one Sn atom on a free-standing trigonal-prismatic (1H) WS₂ monolayer lacking one S atom in the upper face and the S atom directly beneath it, at the relaxed adatom position by r2SCAN+rVV10 (remark: this method missed its lab check) -> d⊥ from the sheet mid-plane 2.44 Å
lone molybdenum adatom on suspended monolayer 1H-WS₂ with one W vacancy and its entire first S coordination shell of six atoms also vacant, transition state for permeation through the layer by r2SCAN+rVV10 -> d⊥ from the sheet mid-plane 0.40 Å, Bader charge of Mo 0.49 e, Hirshfeld spin moment of Mo 2.10 μ_B, net spin magnetization 0 μ_B, nearest-neighbor Mo–W distance 2.89 Å, sheet deformation energy 1.30 eV
one Nb atom on suspended graphene bearing a triple-vacancy defect, transition state for permeation through the layer by r2SCAN+rVV10 -> d⊥ from the sheet mid-plane 0.01 Å, Bader charge of Nb 1.74 e, Hirshfeld spin moment of Nb 0.87 μ_B, net spin magnetization 1 μ_B, nearest-neighbor Nb–C distance 2.03 Å, sheet deformation energy 2.45 eV
one Ru atom on free-standing monolayer 1H-MoS2 with two S vacancies, one in each face and as close as they can be, at 6% biaxial tension, at its deepest site by r2SCAN+rVV10 -> d⊥ from the sheet mid-plane 0.62 Å, Bader charge of Ru -0.43 e, Hirshfeld spin moment of Ru 0.00 μ_B, net spin magnetization 0 μ_B, nearest-neighbor Ru–Mo distance 2.36 Å
Ti single atom on free-standing 1L h-BN with a four-atom vacancy cluster (one N plus three neighbours) terminated by 6 H, one per rim atom, transition state for permeation through the layer by r2SCAN+rVV10 -> d⊥ from the sheet mid-plane 0.00 Å, Bader charge of Ti 0.41 e, Hirshfeld spin moment of Ti 2.95 μ_B, net spin magnetization 4 μ_B, nearest-neighbor Ti–N distance 2.25 Å, sheet deformation energy 0.90 eV
Pd (single atom) / free-standing pristine 1L 1T-PtSe₂, at the relaxed adatom position by r2SCAN+rVV10 (remark: this method missed its lab check) -> d⊥ from the sheet mid-plane 2.78 Å
one Cu atom on free-standing monolayer 1T-SnS2 with two S vacancies, one in each face and as close as they can be, where it lands by r2SCAN+rVV10 (remark: this method missed its lab check) -> d⊥ from the sheet mid-plane 1.86 Å
one Fe atom on a free-standing trigonal-prismatic (1H) NbS₂ monolayer lacking one S atom in the upper face and the S atom directly beneath it, at the relaxed adatom position by rev-vdW-DF2 (remark: the same calculation in r2SCAN+rVV10 missed its lab check) -> d⊥ from the sheet mid-plane 1.11 Å
one In atom on free-standing pristine monolayer GaSe, where it lands by r2SCAN+rVV10 (remark: this method missed its lab check) -> d⊥ from the sheet mid-plane 4.61 Å
Cr (single atom) / free-standing pristine 1L 1T-SnS₂, transition state for permeation through the layer by r2SCAN+rVV10 -> d⊥ from the sheet mid-plane 0.02 Å, Bader charge of Cr 1.03 e, Hirshfeld spin moment of Cr 2.68 μ_B, net spin magnetization 2 μ_B, nearest-neighbor Cr–S distance 2.25 Å, nearest-neighbor Cr–Sn distance 2.50 Å
one W atom on free-standing monolayer h-BN with a single B vacancy, at 4% biaxial tension, at the relaxed adatom position by r2SCAN+rVV10 (remark: this method missed its lab check) -> d⊥ from the sheet mid-plane 0.97 Å
single Ni atom on suspended 1H-MoS₂ monolayer with a nearest opposite-face pair of S vacancies at 2% biaxial tension, at the relaxed adatom position by r2SCAN+rVV10 (remark: this method missed its lab check) -> d⊥ from the sheet mid-plane 1.72 Å
one Ca atom on free-standing monolayer 1H-MoS2 with two neighbouring empty S columns, where it lands by r2SCAN+rVV10 (remark: this method missed its lab check) -> d⊥ from the sheet mid-plane 2.70 Å
single Y atom on unsupported graphene with a six-carbon hole (one ring) functionalized with H, one per rim atom on all 6 rim atoms, at the relaxed adatom position by r2SCAN+rVV10 (remark: this method missed its lab check) -> d⊥ from the sheet mid-plane 1.97 Å
one Mo atom on free-standing monolayer 1H-MoS2 with a vacancy of one Mo and all its six S neighbours, at the relaxed adatom position by r2SCAN+rVV10 (remark: this method missed its lab check) -> d⊥ from the sheet mid-plane 0.51 Å
one Sc atom on suspended single-layer h-BN with a double vacancy, at the relaxed adatom position by r2SCAN+rVV10 (remark: this method missed its lab check) -> d⊥ from the sheet mid-plane 1.13 Å